Simulation summary

| Crystal | Symmetry | Functional | E_f [eV/atom] |
|---|---|---|---|
| ZrTa2C | Cmmm | r²SCAN | -0.48 |